MgCd4S5 (I-4) / PET-OMAD-S+D3(BJ) (machine-learned potential) / ΔHf: -0.83 eV atom⁻¹
AcInSe2 (R-3m) / DFT-PBEsol / ΔHf: -1.28 eV atom⁻¹
Ta7NbPt4 (I4mm) / optB88-vdW (remark: doubtful: it includes the strain energy of another functional's geometry) / ΔHf: -0.43 eV atom⁻¹
Cs2ThIBr5 (Cm) / PET-OMat-S (machine-learned potential) / ΔHf: -1.93 eV atom⁻¹
Hf2Zr2CN3 (P4mm) / DFT-r2SCAN / ΔHf: -1.73 eV atom⁻¹
CdZn4Te5 (R3m) / DFT-r2SCAN / ΔHf: -0.55 eV atom⁻¹
BeAg2GeS4 (I-42m) / DFT-r2SCAN / ΔHf: -0.50 eV atom⁻¹
LaAu2ZnSi (I-4m2) / PBEsol+D3 / ΔHf: -0.63 eV atom⁻¹
Na2MgZrSe4 (P2/m) / WC (remark: doubtful: it includes the strain energy of another functional's geometry) / ΔHf: -1.29 eV atom⁻¹
ScRhCu2 (P4/mmm) / PET-MAD-S 1.6 (machine-learned potential) / ΔHf: -0.48 eV atom⁻¹
CsLuSTe (R3m) / PET-OMat-S (machine-learned potential) / ΔHf: -1.54 eV atom⁻¹
LaBiO2S (P3m1) / DFT-PBEsol / ΔHf: -2.12 eV atom⁻¹
SbOBr (P4/nmm) / DFT-r2SCAN (remark: doubtful: it includes the strain energy of another functional's geometry) / ΔHf: -1.16 eV atom⁻¹
TiNb4AlC2 (P-6m2) / MACE-MPA-0 (machine-learned potential) / ΔHf: -0.45 eV atom⁻¹
ScAuZn2 (Fm-3m) / DFT-HSE06 (remark: doubtful: it includes the strain energy of another functional's geometry) / ΔHf: -0.47 eV atom⁻¹
Pb5SnSe6 (P-3m1) / r²SCAN+rVV10 (remark: doubtful: it includes the strain energy of another functional's geometry) / ΔHf: -0.65 eV atom⁻¹